Calculated properties

At the RPBE level, a periodically ordered alloy containing 1 Te_P per 8 P lattice sites in indium monophosphide (F-43m, cubic) (neutral In₈P₇Te supercell, space group F-43m, uniaxial tension along [111], all other stress components relaxed) (remark: not checked against measurements; earlier instabilities weren't tested) shows an ideal tensile strength (ITS, first local maximum in true stress) of 7.19 GPa, an engineering strain corresponding to the ideal tensile strength of 15 % and a relative change in ideal tensile strength (ITS) compared with the undoped material of -22.6 %.
At the GGA-PBEsol level, a perfect crystal of hcp Ru (pulled normal to (20-21) at 0 K with the lateral lattice held and no shear, in its smallest cell, which allows no slip) (remark: not checked against measurements) shows a maximum normal stress in a first-principles tensile test of 51.8 GPa.
According to RPBE, an ordered alloy with Se on 1 of 16 Ge sites in Ge (Fd-3m) (neutral Ge15Se cell of symmetry F-43m, in tension along [111], other stresses relaxed) (remark: not checked against measurements; earlier instabilities weren't tested) has an ideal tensile strength (ITS, first local maximum in true stress) of 7.58 GPa, an engineering strain corresponding to the ideal tensile strength of 18.2 % and a relative change in ideal tensile strength (ITS) compared with the undoped material of -30.5 %.